We ran TASK on Na2MgF4 (space group #139) and found that its calculated TASK band gap indirectness (E_dir − E_g) is 0.16 eV.
We ran TASK on Pb2Cd3Cl2F8 (space group #139) and found that its calculated TASK band gap indirectness (E_dir − E_g) is 0.23 eV.
When tetragonal MgF2 is calculated with TASK, the calculated TASK band gap indirectness (E_dir − E_g) is 0.00 eV.
When Li3LuI6 (space group #5) is calculated with TASK, the calculated TASK band gap indirectness (E_dir − E_g) is 0.07 eV.